## Sr4SnP (P4/mmm), (101) surface, 17.4 Å film
DFT-r2SCAN results
mean NN distance: 3.245 Å
slab thickness d between the centres of the outermost atoms: 15.79 Å
minimum nearest-neighbour distance: 3.173 Å

## Y2HfGa2 (P4/mbm), (100) surface, 18.2 Å film
DFT-r2SCAN results
mean NN distance: 2.802 Å
slab thickness d between the centres of the outermost atoms: 16.96 Å
minimum nearest-neighbour distance: 2.601 Å

## RuNiCu2 (R3m), (11-20) surface, 7.7 Å film
DFT-PBEsol results
mean NN distance: 2.433 Å
slab thickness d between the centres of the outermost atoms: 6.216 Å
minimum nearest-neighbour distance: 2.398 Å

## orthorhombic HfIrAl2 (Cmcm), (010)-oriented surface, t_film = 14.3 Å
DFT-r2SCAN results
mean NN distance: 2.552 Å
slab thickness d between the centres of the outermost atoms: 12.23 Å
minimum nearest-neighbour distance: 2.472 Å

## CaF2-type UN2, (111)-oriented surface, t_film = 9.0 Å
DFT-HSE06 results
mean NN distance: 2.253 Å
slab thickness d between the centres of the outermost atoms: 7.494 Å
minimum nearest-neighbour distance: 2.249 Å

## rhombohedral La2CuSi (R3m), (11-20)-oriented surface, t_film = 4.2 Å
DFT-r2SCAN results
mean NN distance: 2.601 Å
slab thickness d between the centres of the outermost atoms: 2.614 Å
minimum nearest-neighbour distance: 2.362 Å

## orthorhombic InGaSSe (Pmn21), (100)-oriented surface, t_film = 5.8 Å
DFT-PBEsol results
mean NN distance: 2.368 Å
slab thickness d between the centres of the outermost atoms: 4.288 Å
minimum nearest-neighbour distance: 2.170 Å

## trigonal BaSrCu2Si2 (P-3m1), (11-20)-oriented surface, t_film = 4.1 Å
DFT-r2SCAN results
mean NN distance: 2.550 Å
slab thickness d between the centres of the outermost atoms: 2.593 Å
minimum nearest-neighbour distance: 2.171 Å